Calculated properties

PBEsol gives CdZn₄O₅ (space group R3m, No. 160) (constrained to the MgZn₄O₅ lattice) an average nearest-neighbour interatomic distance of 1.945 Å and a mean bond length between the Cd site and its 4 nearest neighbours of 2.122 Å.
PBE predicts that Al₂S₃ (aluminium sulfide) (space group R-3c, No. 167) (+3% (0001) biaxial strain, out-of-plane dimension fixed) has an average nearest-neighbour interatomic distance of 2.451 Å, a d_min(S–first shell) of 2.451 Å and a d_max from S to its first coordination shell of 2.504 Å.
r2SCAN gives Co7Ni (space group Pmm2) (+1.5% biaxial strain in the (001) plane, other dimensions held) an average nearest-neighbour interatomic distance of 2.475 Å, a d_min(Ni–first shell) of 2.480 Å and a d_max from Ni to its first coordination shell of 2.511 Å.
r2SCAN predicts that SnSi₇ (space group Cm, No. 8) (uniaxial strain ∥ [100]: +4.5%, transverse dimensions constant) has an average nearest-neighbour interatomic distance of 2.411 Å, a d_min(Sn–first shell) of 2.532 Å and a d_max from Sn to its first coordination shell of 2.615 Å.
PBEsol predicts that Nb₃Sn (triniobium tin) (space group Pm-3m, No. 221) (sheared by +2.4% between the [001] and [110] axes) has an average nearest-neighbour interatomic distance of 2.925 Å, a d_min(Sn–first shell) of 2.925 Å and a d_max from Sn to its first coordination shell of 2.975 Å.
PBEsol predicts that MnNiB₂P₂ (space group P1, No. 1) (constrained to the MnIrB₂P₂ lattice) has an average nearest-neighbour interatomic distance of 2.043 Å and a mean bond length between the Ni site and its 3 nearest neighbours of 2.143 Å.
PBE predicts that Li₂TaNbO₆ (space group R-3, No. 148) (sheared by +1.12% between the [11-20] and [1-100] axes) has an average nearest-neighbour interatomic distance of 1.997 Å, a d_min(Ta–first shell) of 1.997 Å and a d_max from Ta to its first coordination shell of 2.003 Å.
PBE predicts that CrTiNbN₃ (space group P3m1, No. 156) (-3% (0001) biaxial strain, out-of-plane dimension fixed) has an average nearest-neighbour interatomic distance of 2.074 Å, a d_min(Cr–first shell) of 2.024 Å and a d_max from Cr to its first coordination shell of 2.050 Å.
PBEsol predicts that InAuAl₂P₄ (space group Pmm2, No. 25) (constrained to the InGaAl₂P₄ lattice) has an average nearest-neighbour interatomic distance of 2.383 Å and a mean bond length between the Au site and its 4 nearest neighbours of 2.392 Å.
r2SCAN gives In6WO12 (space group R-3) (+1% uniaxial strain along [1-100], other dimensions held) an average nearest-neighbour interatomic distance of 2.030 Å, a d_min(O–first shell) of 1.932 Å and a d_max from O to its first coordination shell of 2.259 Å.
r2SCAN predicts that CaCdSi₂O₆ (space group C2/c, No. 15) (constrained to the CaZnSi₂O₆ lattice) has an average nearest-neighbour interatomic distance of 1.714 Å and a mean bond length between the Cd site and its 6 nearest neighbours of 2.188 Å.
PBE predicts that MnPd₃ (space group Pm-3m, No. 221) (constrained to the MnNi₃ lattice) has an average nearest-neighbour interatomic distance of 2.521 Å and a mean bond length between the Pd site and its 12 nearest neighbours of 2.521 Å.